DFT results

r2SCAN+rVV10 run on amorphous Ga2O3, one Kr atom, at one cell's bottleneck, in a ring of 6 Ga and 6 O atoms, centred 1.69 Å from the nearest atom of the undisturbed glass, closest contact Kr to O 2.55 Å (remark: a learned potential made the glass; bonds of the glass change) finished: length of the jump through the saddle point = 2.4 Å, greatest start-to-end displacement of an atom of the glass matrix in the activated hop = 1.7 Å, migration energy E_m for that individual jump from its shallower side, computed with coarser settings = 0.34 eV, barrier height of that single hop above the lower of its two minima, at coarser numerical settings = 1.60 eV
r2SCAN+rVV10 run on SnO2 in non-crystalline form, one H2 molecule, at one cell's bottleneck, in a ring of 4 Sn and 4 O atoms, centred 1.82 Å from the nearest atom of the undisturbed glass, closest contact H to O 1.87 Å (remark: a learned potential made the glass; bonds of the glass change; for the intact gas, which may also react with the glass) finished: length of the jump through the saddle point = 3.1 Å, greatest start-to-end displacement of an atom of the glass matrix in the activated hop = 0.5 Å, migration energy E_m for that individual jump from its shallower side, computed with coarser settings = 0.40 eV, barrier height of that single hop above the lower of its two minima, at coarser numerical settings = 0.69 eV
r2SCAN+rVV10 run on Y2Si2O7 in non-crystalline form, one Ne atom, at one cell's bottleneck, in a ring of 2 Y, 3 Si and 5 O atoms, centred 1.22 Å from the nearest atom of the undisturbed glass, closest contact Ne to O 2.34 Å (remark: a learned potential made the glass; bonds of the glass change) finished: length of the jump through the saddle point = 2.7 Å, greatest start-to-end displacement of an atom of the glass matrix in the activated hop = 1.3 Å, migration energy E_m for that individual jump from its shallower side, computed with coarser settings = 0.06 eV, barrier height of that single hop above the lower of its two minima, at coarser numerical settings = 1.53 eV
r2SCAN+rVV10 run on WO3 in non-crystalline form, one He atom, in the limiting constriction of one cell, whose centre lies 3.44 Å from the nearest atom of the undistorted network, shortest contact 3.43 Å for He···O (remark: a learned potential made the glass; its cells are open ones, with large voids; the top is approximate, as no saddle converged) finished: length of the jump through the saddle point = 1.0 Å, greatest start-to-end displacement of an atom of the glass matrix in the activated hop = 0.0 Å, migration energy E_m for that individual jump from its shallower side, computed with coarser settings = 0.00 eV, barrier height of that single hop above the lower of its two minima, at coarser numerical settings = 0.00 eV
r2SCAN+rVV10 run on TiO2 in non-crystalline form, one N2 molecule, at one cell's bottleneck, in a ring of 5 Ti and 5 O atoms, centred 1.59 Å from the nearest atom of the undisturbed glass, closest contact N to O 2.25 Å (remark: a learned potential made the glass; bonds of the glass change) finished: length of the jump through the saddle point = 4.9 Å, greatest start-to-end displacement of an atom of the glass matrix in the activated hop = 0.4 Å, migration energy E_m for that individual jump from its shallower side, computed with coarser settings = 1.62 eV, barrier height of that single hop above the lower of its two minima, at coarser numerical settings = 2.71 eV